Within r²SCAN ΔSCF on r²SCAN+rVV10 geometries, an F atom (in F4Mo; bonded to Mo; one of 3 alike) of reacted MoF6 (split into F4Mo (on Al and O) and 2 × F (on Al)) on bare α-Al2O3(0001) (coverage 0.73 per nm²) (remark: its lab check passed, but had no case like this; other products may be lower; less sure, as electrons probably drifted into a level that the hole pulls down) is found to have a binding energy Eb of the fluorine 1s level with respect to the vacuum level of the surface without adsorbates (calibrated to one measured line) of 690.06 eV.
An F atom (bonded to Mo; one of 5 alike) of intact adsorbed MoF6 on OH-terminated amorphous HfO2 (6.7 OH nm⁻²) (areal coverage of 0.84 per square nanometer) was studied in PBEsol ΔSCF on r²SCAN+rVV10 geometries (remark: its lab check passed, but had no case like this; one small patch, and a learned potential made the glass; partly dissociated, with a bond stretched by over 18%; a bond of the surface opens), where its binding energy Eb of the fluorine 1s level with respect to the vacuum level of the surface without adsorbates (calibrated to one measured line) equals 689.29 eV.
Within PBEsol ΔSCF on r²SCAN+rVV10 geometries, an F atom (bonded to Si of the surface) of reacted XeF2 (split into FHOXe (with OH from the slab, with no bond to the surface) and F (on Si)) on (101) face of alpha-cristobalite SiO2 carrying 4.9 hydroxyls per square nanometre as single silanols (areal coverage of 0.61 per square nanometer) (remark: its lab check passed, but had no case like this; other products may be lower) is found to have a binding energy Eb of the fluorine 1s level with respect to the vacuum level of the surface without adsorbates (calibrated to one measured line) of 692.39 eV.